Compound & Symmetry & System & Method & Result & experimental value \\
\hline
tetragonal cerium orthophosphate (CePO$_{4}$) & I4$_{1}$/a & - & r2SCAN & crystal density 5.38 g/cm3; decomposition energy (negative if stable) 55 meV per atom; crystal binding energy relative to isolated atoms 6.31 eV atom⁻¹ & CePO4 (P21/c): density = 5.22 g/cm³ (298 K) \\
trigonal Si$_{4}$BiAs$_{5}$ & P$\bar{3}$m1 & - & r²SCAN+rVV10 & crystal density 4.69 g/cm3; crystal binding energy relative to isolated atoms 3.75 eV atom⁻¹ & - \\
monoclinic K$_{5}$Mo$_{11}$O$_{31}$ & Pm & - & r²SCAN+U & crystal density 4.85 g/cm3; D(E$_{F}$) 0.09 per eV per atom & - \\
hexagonal CrV$_{3}$N$_{4}$ & P$\bar{6}$m2 & without spin polarization & PBE & crystal density 6.40 g/cm3; crystal binding energy relative to isolated atoms 6.16 eV atom⁻¹; D(E$_{F}$) 0.33 per eV per atom & - \\